DFT results

compound, space group, case, method, remark, computed electronic band gap [eV], experiment
Sn5C3, R3m, -, HSE06, -, 0.0, -
CdCo2P2, "I4/mmm, #139", "+1.5% biaxial strain in the (100) plane, other dimensions held", optB88-vdW, -, 0.0, -
Sc2InSbTe6, Cm, -, HSE06+D3(BJ), -, 0.4, -
Ca2AuAs, "R3m, #160", on the lattice of Ba2AuAs, LDA, -, 0.9, -
Ga2PSb, "Pmc2_1, #26", -, r2SCAN0, -, 1.7, -
PtCd5, "P-62m, #189", on the lattice of PtAg5, HSE06, -, 0.0, -
Zn5SeTe4, I-4m2, -, MGGAC, -, 2.5, -
ZrHgSe2, "R-3m, #166", -, PBEsol, -, 0.0, -
Ga5N3P2, "R-3m, #166", -, PBEsol, -, 0.0, -
K3HCl2, "P-3m1, #164", on the lattice of Rb3HCl2, PBEsol, -, 3.0, -
NbTe2 (niobium ditelluride), "R3m, #160", -, r2SCAN+rVV10, -, 0.0, "NbTe2 (phase not stated): band gap 0 eV (metallic, no gap)"
Cd2Zn5STe6, "R3m, #160", -, LC-ωPBE+SOC, -, 5.2, -
HgZn3Se2Te2, R3m, +1% uniaxial strain along [1-100], r2SCAN, doubtful: the gap is so narrow that the bands may be crossed or inverted, 0.0, -
BaTiO3 (barium titanate), "C222_1, #20", -, GW (G₀W₀@PBEsol), -, 3.7, "BaTiO3 (tetragonal, P4mm): band gap 3.2 eV (approximate)"
Ga5PAsSb3, "R3m, #160", -0.8% biaxial strain in the (10-10) plane, r2SCAN, -, 0.0, -
hexagonal Mn3Ge, P63/mmc, -, BLYP, -, 0.0, "Mn3Ge (phase not stated): band gap 0 eV (a metal, no gap)"